Computed values

With HSE06, we obtain for a complex of aluminum on the hafnium site and magnesium on the hafnium site in monoclinic HfO2 (remark: the host may rearrange around Al_Hf–Mg_Hf(0); the host may rearrange around Al_Hf(+1); the host may rearrange around Mg_Hf(+2)) an association energy (Fermi level at the host's own trapped hole's level, energy released on pairing) of 0.18 eV.